BaHg2Sb2 (I4/mmm) by DFT (PBEsol) -> mean atomic volume 29.9 Å³/atom
PbScO$_{2}$F (P4mm) by HSE06 hybrid DFT -> calculated energy gap 3.65 eV
β-stannous selenide (Cmcm) by r²SCAN, of the electrons alone, at long wavelengths -> birefringence 1.521, refractive index 4.690 [experiment: SnSe (Pnma): refractive index 3.595 (extrapolated to infinite wavelength)]
Ba2OTe (P4/nmm), gap: HSE06, wavelength: 589, thickness: 500 by r²SCAN with spin-orbit coupling, by independent particles and with the shift to HSE06's gap, at 589 nm -> refractive index n at 589 nm with SOC (below the direct band gap) 2.34, birefringence at 589 nm (if below the direct band gap, with SOC) 0.098
LiClO$_{2}$ (lithium chlorite) (P4$_{2}$/ncm) by r²SCAN+rVV10 (remark: without LO-TO splitting) -> highest Γ-point phonon frequency 842 cm-1
Mg$_{3}$TeF$_{4}$ (P-4m2) by r²SCAN+rVV10 -> E$_{form}$ -3.01 eV per atom
NaLa$_{2}$PaO$_{6}$ (P-3m1), temperature: 300 by Boltzmann equation in PET-MAD, on a structure that the potential relaxed and DFT didn't -> mean lattice thermal conductivity κ$_{L}$ at 300 K (BTE, machine learning potential) 2.65 W m-1 K-1, κ$_{ph}$ at 300 K along the most thermally conductive direction, from the BTE using a machine learning potential (MLP) 3.13 W m-1 K-1, smallest principal value of the MLIP-based BTE lattice thermal conductivity tensor at 300 K 1.69 W m-1 K-1, lattice thermal conductivity anisotropy ratio κ$_{max}$/κ$_{min}$ at 300 K (BTE, machine-learned potential) 1.85, MLIP-BTE average κ$_{lat}$ at 300 K with no isotope scattering 2.66 W m-1 K-1, MLIP-predicted mean relative line width of the phonon modes at 300 K from the Peierls-Boltzmann equation 5.1 %
LiAu$_{3}$Al$_{4}$Ge (Imm2), wavelength: 633, thickness: 10 by DFT (PBEsol) -> color coordinate b* 7, chroma 10, solar absorptance α$_{s}$ (flat surface) 28 %, T$_{vis}$ (daylight, 10 nm thick film) 37 %, spectral bandwidth of optical hyperbolicity 0.00 eV, reflectance difference between polarizations at 633 nm 3 points
Na3TaTe4 (I-43m), compare: mixture by DFT (PBEsol) -> V$_{0}$ (PBEsol) 30.77 Å³/atom, E$_{form}$ at the PBEsol level -0.559 eV per atom
LiCu$_{5}$Be(BF$_{4}$)F$_{12}$ (P-1) by r²SCAN+rVV10 -> E$_{form}$ -2.37 eV per atom
HfBe$_{4}$Zn (P-6m2) by DFT (PBE) -> mass density 6.86 g/cm^3, ΔE vs. competing phases 89 meV/atom, atomization energy per atom 3.87 eV per atom, density of states at the Fermi level 0.28 per eV per atom
NaCdSb (Pnma) by r²SCAN+rVV10, averaged at 300 K -> mean hole effective mass m$_{h}$* 0.49 m_e
BaNb$_{4}$O$_{10}$ (Pmm2) by r2SCAN meta-GGA -> mean atomic volume 13.4 Å³/atom
CsAg$_{3}$Se$_{2}$ (C2/m) by r²SCAN+rVV10 -> largest principal effective mass of holes 5.91 m_e, energy separation between the highest and second-highest valence bands at the VBM k-point 0.16 eV, smallest vertical gap to the next band up among states near the conduction band edge 1.15 eV, smallest energy separation to the next band among states near the valence band maximum 0.01 eV
K$_{2}$ZnSiO$_{4}$ (I-4) by DFT-LDA -> mean atomic volume 13.6 Å³/atom
KTa$_{3}$S$_{6}$ (P-62m) by vdW-DF3-opt2 -> magnetic moment 0.00 μB per atom
BaAg$_{2}$Tl (P6$_{3}$/mmc) by r2SCAN meta-GGA -> mean atomic volume 29.3 Å³/atom
Rh2MnAl (Fm-3m) by r2SCAN meta-GGA -> mass density 8.79 g/cm^3, ΔE vs. competing phases -13 meV/atom, atomization energy per atom 5.27 eV per atom, density of states at the Fermi level 0.47 per eV per atom
CaCdGe2O6 (R3), carriers: electrons by PBEsol, with HSE06's band energies -> electron mobility μ$_{e}$ along the most favorable axis, from full electron–phonon matrix elements 230 cm²/(V s), electron mobility perpendicular to the c axis in a tetragonal, trigonal or hexagonal crystal 230 cm²/(V s), mobility of electrons along the unique axis c of a uniaxial crystal 160 cm²/(V s), weighted electron mobility μ(m*$_{DOS}$/m$_{e}$)^(3/2) 34 cm²/(V s), electron transport relaxation time τ$_{e}$ 36 fs, magnitude of the thermoelectric power α for electron doping of 10¹⁸ cm⁻³ within that model 290 μV K⁻¹
Sc$_{3}$S$_{4}$ (Pm-3m) by r²SCAN+rVV10 -> magnetic moment 0.00 μB per atom
La$_{8}$Pt (Fm-3m) by r2SCAN meta-GGA -> mass density 6.39 g/cm^3, atomization energy per atom 4.35 eV per atom, density of states at the Fermi level 1.338 per eV per atom
SnSi2N4 (Fd-3m) by r2SCAN meta-GGA -> calculated energy gap 3.08 eV
Cs$_{2}$AgYF$_{6}$ (Fm-3m) by DD-RSH-CAM with spin-orbit coupling -> calculated lowest direct band-to-band transition energy minus band gap in DD-RSH-CAM 0.24 eV
ScMg$_{3}$ (Pm-3n) by r2SCAN meta-GGA -> mass density 2.07 g/cm^3, atomization energy per atom 2.14 eV per atom, density of states at the Fermi level 0.876 per eV per atom